First-principles data

1. ZnMn2Si2 [Pmma]: DFT (PBE) lattice constant a 4.966 Å, lattice constant b 3.968 Å, lattice constant c 6.608 Å
2. Ba3Mn4Si16 [I4/mmm, no. 139]: DFT (PBE) lattice constant a 6.415 Å, lattice constant c 20.44 Å